DFT results

SrGdZn$_{2}$Ga$_{2}$ in No. 164 / r²SCAN / transverse sound velocity v$_{t}$ of the polycrystalline aggregate: 2.518 km/s / Debye temperature derived from elastic moduli: 293.1 K
W$_{3}$Pt$_{6}$Co$_{2}$Cu in No. 65 / EAM (force field) / transverse sound velocity v$_{t}$ of the polycrystalline aggregate: 1.652 km/s / Debye temperature derived from elastic moduli: 227.0 K
Sc$_{2}$Mn$_{3}$RuSi$_{4}$ in No. 21 / MACE-MPA-0 (machine-learned potential) / transverse sound velocity v$_{t}$ of the polycrystalline aggregate: 3.536 km/s / Debye temperature derived from elastic moduli: 474.4 K
MgTiZnGa in No. 47 / HSE06 / transverse sound velocity v$_{t}$ of the polycrystalline aggregate: 3.436 km/s / Debye temperature derived from elastic moduli: 447.5 K
ordered In$_{0.8}$Al$_{0.2}$P in No. 44 / PET-OMAD-S (machine-learned potential) / transverse sound velocity v$_{t}$ of the polycrystalline aggregate: 2.704 km/s / Debye temperature derived from elastic moduli: 310.4 K
ordered Sr$_{3}$Mg$_{1.5}$Zn$_{0.5}$Cu in No. 65 / PET-MAD-S 1.6 (machine-learned potential) / transverse sound velocity v$_{t}$ of the polycrystalline aggregate: 1.970 km/s / Debye temperature derived from elastic moduli: 205.9 K
In6GaAlP8 in R3m / PBEsol / transverse sound velocity v$_{t}$ of the polycrystalline aggregate: 2.803 km/s / Debye temperature derived from elastic moduli: 322.3 K
BaScCuTe$_{3}$ in No. 63 / r²SCAN / transverse sound velocity v$_{t}$ of the polycrystalline aggregate: 2.007 km/s / Debye temperature derived from elastic moduli: 214.7 K
ReNiB$_{2}$ in No. 38 / HSEsol / transverse sound velocity v$_{t}$ of the polycrystalline aggregate: 3.453 km/s / Debye temperature derived from elastic moduli: 556.7 K
monoclinic Ca6SeTeS4 in C2, monoclinic / PET-OMAD-S (machine-learned potential) / transverse sound velocity v$_{t}$ of the polycrystalline aggregate: 3.261 km/s / Debye temperature derived from elastic moduli: 371.6 K
Nb$_{2}$NiRh$_{3}$Al$_{6}$ in No. 107 / PET-OMat-S (machine-learned potential) / transverse sound velocity v$_{t}$ of the polycrystalline aggregate: 3.332 km/s / Debye temperature derived from elastic moduli: 455.1 K
Rb$_{2}$BeO$_{2}$ in No. 72 / HSE06 / transverse sound velocity v$_{t}$ of the polycrystalline aggregate: 1.757 km/s / Debye temperature derived from elastic moduli: 224.0 K